Sr2CuO2ClBr (I4mm), (100) surface, 9.8 Å film by r2SCAN → electronic density of states near the Fermi level (within about 0.2 eV) 0.250 states/eV per atom
Pt₃Ca₄ (R3̄m, rhombohedral), neutral calcium monovacancy (V_Ca) (5-fold site), 28-atom supercell by PBEsol → electronic density of states near the Fermi level (within about 0.4 eV) 0.322 states/eV per atom
NbMo5 (C2/m), (010) surface, 6.7 Å film by BEEF-vdW → E_vac − EF 4.8 eV
ZrHfK₂O₆ (Cm, monoclinic) by r2SCAN+rVV10 (remark: doubtful: it includes the strain energy of another functional's geometry) → formation energy referenced to the C2/m phases of KHfO₃ and KZrO₃ -0.161 meV atom⁻¹
SnZr₄Se₅Te₅ (P3m1, trigonal), neutral tin on the tellurium site (Sn_Te) (site 4 of 5), supercell size: 45 atoms, reference: pure elements by rVV10 → energy of formation 2.2 eV
Ra₂AsI (R3̄m, rhombohedral), (112̄0)-oriented surface, d_slab = 7.4 Å by HISS → ionisation energy 3.2 eV
Ga₂RhSc₃ (P4/mmm, tetragonal), neutral scandium on the rhodium site (Sc_Rh), supercell size: 24 atoms, reference: pure elements by SOGGA (remark: doubtful: it includes the strain energy of another functional's geometry) → energy of formation 2.6 eV
BiPd₅Se₂ (I4/mmm, tetragonal), sheet, layer count 2 by HSE06+D3(BJ) → E_vac − EF 4.9 eV
Fe₂As₂SbP (C2/m, monoclinic) by SCAN (remark: doubtful: it includes the strain energy of another functional's geometry) → ΔEf -0.2 eV atom⁻¹
ScAlN2 (P4mm), Ca substituting for Sc (site 1 of 3), 1 in 12 by HSE06 → calculated largest spacing between adjacent energy levels near the Fermi level 1.224 eV, calculated ε(lowest unoccupied) − ε(highest occupied) 0.000 eV
Cu4Si (I4/m), (110) surface, 7.9 Å film by r2SCAN → E_vac − EF 4.0 eV
V₂ScB₆ (P6/mmm, hexagonal), (101̄0)-oriented surface, d_slab = 13.6 Å by r2SCAN → mean nearest-neighbor separation 1.922 Å, film thickness (nucleus to nucleus) 12.17 Å, closest atom–atom distance 1.698 Å
YScO4 (Cm) by PBEsol → calculated band gap Eg 3.5 eV
LuScNb2O8 (P2) by r2SCAN → atomic volume 12 Å³/atom
Zr2BiAs (P63/mmc), Sb substituting for Bi, 1 in 8 by optB88-vdW (remark: doubtful: it includes the strain energy of another functional's geometry) → substitution energy E_sub -0.6 eV
SnIn₆Au₂ (P3̄m1, trigonal), neutral gold monovacancy (V_Au), supercell size: 36 atoms, reference: pure elements by PBEsol → energy of formation 1.3 eV
Ti₃MgO₆, (11-20) film, thickness ≈ 8 Å, indices referred to the ordered cell by HSE06 → ionisation energy 4.4 eV
SnGa₄Zn₃Ca₂ (C222, orthorhombic), zinc-site cadmium (Cd_Zn) (8-fold site), substituted fraction x = 1/9 by AM05 → electronic density of states near the Fermi level (within about 0.4 eV) 0.258 states/eV per atom
ZnHg₂Cd₂Se₃S₂ (Cm, monoclinic) by PBEsol → ΔEf -0.4 eV atom⁻¹
Sc4Se3STe2 (Cm) by TM (remark: doubtful) → electron band mass 0.47 m_e
Rh3NiGa2 (P4/mmm), (110) surface, 6.3 Å film by r2SCAN → E_vac − EF 4.8 eV
HgZn₅S₆ (P1, triclinic) by r2SCAN+D3(BJ) → electron band mass 0.17 m_e
Ni₂Pd₄Fe₈CuMn (I4/mmm, tetragonal) by TASK → electronic density of states near the Fermi level (within about 0.4 eV) 0.643 states/eV per atom, spin polarization ratio near the Fermi energy -60.98 %, maximum site-projected spin moment 3.405 Bohr magnetons
Zr₄As₃ (I4̄3d, cubic), neutral interstitial zirconium (Zrᵢ), 28-atom supercell by r2SCAN → electronic density of states near the Fermi level (within about 0.4 eV) 0.551 states/eV per atom